Calculated properties

formula  case  method  remark  core-level Ir 4f7/2 binding energy (from the Fermi level, calibrated to one measured line) [eV]  core-level Ir 4f7/2 binding-energy shift (relative to the substrate's own line) [eV]  initial-state part of the Ir 4f7/2 shift (relative to the substrate's own line) [eV]  final-state (screening) part of the Ir 4f7/2 shift (relative to the substrate's own line) [eV]
clean Ir(111) surface  surface Ir atom (bonded to 9 Ir, and to N of the adsorbate; 0.2 Å above the adsorbate-free surface's top heavy atom; one of 2 alike) beside intact adsorbed Ta(NMe2)5, θ = 0.98 nm⁻²  r2SCAN ΔSCF on r2SCAN+rVV10 geometries  its lab check passed, but had no case like this; partly dissociated, with a bond stretched by over 18%  60.62  -0.19  -0.28  0.09